DFT results

Q: What does r2SCAN give for a carbon-on-oxygen substitution (4-fold site) in Ga₂Ca₂O₅ (#46) (on 1 of 20 sublattice sites)?
A: The net spin magnetisation per cell is 2 Bohr magnetons.

Q: What does BEEF-vdW give for a nickel-on-lithium substitution (next to 3 Bi) in Li₂Ba₂SbBi (#187) (on 1 of 8 sublattice sites) (remark: doubtful: the moment doesn't fit the electron count, so bands are partly filled on this k-mesh)?
A: The net spin magnetisation per cell is 0.778 Bohr magnetons and the largest atomic spin magnetic moment is 0.474 Bohr magnetons.

Q: What does r2SCAN+D3(BJ)-ATM give for a neutral vacancy on the gallium sublattice (site 4 of 5) in ordered In₀.₂₅Ga₀.₆₂₅Al₀.₁₂₅P (#156) (48 atoms per supercell) (remark: doubtful)?
A: The net spin magnetisation per cell is 1 Bohr magnetons.

Task: estimate the PBEsol result for Ga substituting for Si in BaUSi2O8 (Cmcm) (1 in 4).
Answer: net spin magnetisation per cell 0.984 Bohr magnetons and largest atomic spin magnetic moment 0.153 Bohr magnetons

Task: estimate the r2SCAN result for a lead-on-gallium substitution in GaCo₂Y₂ (#12) (on 1 of 6 sublattice sites) (remark: doubtful).
Answer: net spin magnetisation per cell 10.91 Bohr magnetons

Task: estimate the r2SCAN result for neutral hydrogen at an interstitial site in Zn₂PBr (#122) (32 atoms per supercell).
Answer: net spin magnetisation per cell 1 Bohr magnetons and largest atomic spin magnetic moment 0.268 Bohr magnetons

Task: estimate the MS2 result for a tantalum-on-gallium substitution in hexagonal GaP (on 1 of 18 sublattice sites).
Answer: net spin magnetisation per cell 2 Bohr magnetons and largest atomic spin magnetic moment 1.033 Bohr magnetons

Q: What does r2SCAN+D3(BJ) give for a neutral vacancy on the lutetium sublattice in NbAlLu₂O₇ (#8) (33 atoms per supercell)?
A: The net spin magnetisation per cell is 3 Bohr magnetons and the largest atomic spin magnetic moment is 0.712 Bohr magnetons.